Br_i migration in θ-Al2O3 (1+ charge state) was studied in DFT (r2SCAN), where its migration barrier height along [0 1 0] equals 0.27 eV, its upper bound on the migration barrier in the (2 0 -1) plane equals 3.01 eV and its upper limit of the migration energy for three-dimensional diffusion equals 3.12 eV. Within DFT (r2SCAN), Cu_i migration in hexagonal BN (neutral charge state, unpaired electrons: 1) is found to have a migration barrier in the (0 0 1) plane of 0.20 eV. Na migration by the interstitial mechanism in AlN (wurtzite, charge +1) was studied in DFT (r2SCAN) (remark: r2SCAN's barrier changed by +0.40 eV from the smaller supercell to the larger, so it may not be converged in the cell's size; this method missed its lab check), where its migration barrier in the (0 0 1) plane equals 1.40 eV. Within DFT (r2SCAN), diffusion of the N_C-v_C complex in 4H-SiC (2+ charge state, unpaired electrons: 1) is found to have a migration barrier in the (0 0 1) plane of 4.36 eV, a highest solute-jump saddle-point energy Esp of 4.11 eV and an upper limit of the migration energy for three-dimensional diffusion of 4.85 eV. Cl_i migration in bixbyite Sc2O3 (1+ charge state) was studied in DFT (r2SCAN), where its ΔEm for 3D migration equals 1.79 eV. Within RPA+ on r2SCAN's orbitals, diffusion of the F_O-v_O complex in rutile TiO2 (3+ charge state) (remark: The guest and the vacancy have formal charges of one sign, so they may repel, and be kept together only by the definition; this method missed its lab check) is found to have a ΔEm for three-dimensional migration of 1.32 eV. Within hybrid DFT (HSE06), O_i migration in InP (neutral charge state) is found to have a ΔEm for three-dimensional migration of 2.48 eV. Al_i migration in Ge (1+ charge state) was studied in DFT (r2SCAN), where its ΔEm for three-dimensional migration equals 1.08 eV. Within r2SCAN on a learned potential's paths, O diffusion via vacancies in hexagonal ZrO (path: the easiest) is found to have a migration barrier Em of 3.26 eV. Within hybrid DFT (HSE06), Ca_i migration in polar orthorhombic HfO2 (2+ charge state) (remark: r2SCAN's barrier changed by +0.47 eV from the smaller supercell to the larger, so it may not be converged in the cell's size) is found to have a migration barrier height along [0 0 1] of 2.17 eV. Fe_i migration in GaN (1+ charge state, unpaired electrons: 3) was studied in DFT (r2SCAN) (remark: this method missed its lab check), where its migration barrier in the (0 0 1) plane equals 0.83 eV. Within DFT (r2SCAN), diffusion of the S_O-v_O complex in zircon-type HfSiO4 (neutral charge state) (remark: At the highest saddle the closed shell isn't the lowest electronic state; this method missed its lab check) is found to have a ΔEm for three-dimensional migration of 4.12 eV. Within RPA+ on r2SCAN's orbitals, Zr diffusion via vacancies in monoclinic ZrO2 (4- charge state) (remark: not checked against measurements) is found to have a migration barrier for the second-shortest hop (3.44 Å) of 2.90 eV. Within CCSD(T) embedded in RPA+, Cu_i migration in rutile SnO2 (2+ charge state, unpaired electrons: 1) (remark: this method missed its lab check) is found to have an E_mig for diffusion along [0 0 1] of 0.27 eV. Within r2SCAN on a learned potential's paths, Si diffusion via vacancies in YSi2 (space group P6/mmm) (path: the easiest) is found to have a migration barrier Em of 0.25 eV. Diffusion of the Mg_Ga-v_Ga complex in β-Ga2O3 (4- charge state) was studied in DFT (r2SCAN) (remark: The guest and the vacancy have formal charges of one sign, so they may repel, and be kept together only by the definition), where its migration barrier height along [0 1 0] equals 1.94 eV, its highest solute-jump saddle-point energy Esp equals 1.87 eV and its upper limit of the migration energy for three-dimensional diffusion equals 2.70 eV. Br_i migration in wurtzite BeO (1- charge state) was studied in hybrid DFT (HSE06), where its ΔEm for 3D migration equals 2.71 eV. Zn diffusion via vacancies in wolframite-type WZnO4 (ion charge: 2, path: the easiest) was studied in r2SCAN on a learned potential's paths, where its migration barrier Em equals 1.45 eV. Within r2SCAN on a learned potential's paths, Zn_i migration in InZn2TiHf (space group Amm2) (path: the easiest) is found to have a migration barrier Em of 0.02 eV. Within hybrid DFT (HSE06), diffusion of the S_P-v_P complex in GaP (2- charge state) is found to have a ΔEm for 3D migration of 3.01 eV. Within DFT (r2SCAN), H migration by the interstitial mechanism in Ru (space group P63/mmc) (hcp) is found to have a migration barrier height along [0 0 1] of 0.51 eV and an upper limit of the migration energy for three-dimensional diffusion of 0.67 eV. Within hybrid DFT (HSE06), diffusion of the P_N-v_N complex in β-Si3N4 (1+ charge state) (remark: At the highest saddle the closed shell isn't the lowest electronic state) is found to have a migration barrier height along [0 0 1] of 5.02 eV and a highest solute-jump saddle-point energy Esp of 2.98 eV. Within DFT (r2SCAN), O_i migration in Pt is found to have a ΔEm for 3D migration of 1.68 eV. C_i migration in cuprite Cu2O (neutral charge state) was studied in RPA+ on HSE06's orbitals (remark: In r2SCAN the search met a form with two or more host atoms on other elements' sites, 1.3 eV under the path's top; In earlier runs, with structures that HSE06 relaxed itself, its barrier was 2.17 eV, so r2SCAN's may not suit this or the later methods; this method missed its lab check), where its ΔEm for three-dimensional migration equals 1.95 eV. O diffusion via vacancies in Sc2CaO4 (space group Pnma) (ion charge: -2, path: the easiest) was studied in HSE06 on a learned potential's paths, where its migration barrier Em equals 0.71 eV. Diffusion of the Si_In-v_In complex in bixbyite In2O3 (2- charge state) was studied in RPA+ on HSE06's orbitals (remark: In earlier runs, with structures that HSE06 relaxed itself, its barrier was 2.00 eV, so r2SCAN's may not suit this or the later methods; this method missed its lab check), where its ΔEm for three-dimensional migration equals 2.15 eV. Within RPA+ on r2SCAN's orbitals, S_i migration in Si (neutral charge state) (remark: r2SCAN's gap at that k-point is only 0.40 eV in one structure, and the RPA is unsure at small gaps) is found to have a ΔEm for three-dimensional migration of 1.52 eV. Mg_i migration in wurtzite MgTe (ion charge: 2, path: the easiest) was studied in r2SCAN+rVV10 on a learned potential's paths, where its migration barrier Em equals 0.54 eV. Pt_i migration in GaSb (neutral charge state) was studied in RPA+ on r2SCAN's orbitals, where its ΔEm for three-dimensional migration equals 0.52 eV. Ga_i migration in orthorhombic Si2N2O (1+ charge state) was studied in DFT (r2SCAN), where its migration barrier height along [0 0 1] equals 0.58 eV. Within hybrid DFT (HSE06), diffusion of the Mg_Ga-v_Ga complex in GaAs (4- charge state) (remark: The guest and the vacancy have formal charges of one sign, so they may repel, and be kept together only by the definition; In r2SCAN a form with the empty site further from the guest, or the host further rearranged, lies up to 0.2 eV below the lowest compact form; The r2SCAN search in 216 sites also met a path whose top is at only about 1.8 eV) is found to have a ΔEm for 3D migration of 2.11 eV and a highest solute-jump saddle-point energy Esp of 1.02 eV. Within RPA+ on r2SCAN's orbitals, Ti migration by the interstitial mechanism in BAs (zinc-blende, charge +1, unpaired electrons: 3) (remark: If the spin changes on the way, to 1 unpaired electrons, the barrier in r2SCAN could be as low as 2.75 eV; If the spin changes on the way, to 1 unpaired electrons, the barrier in HSE06 could be as low as 2.76 eV; this method missed its lab check) is found to have a ΔEm for three-dimensional migration of 3.37 eV.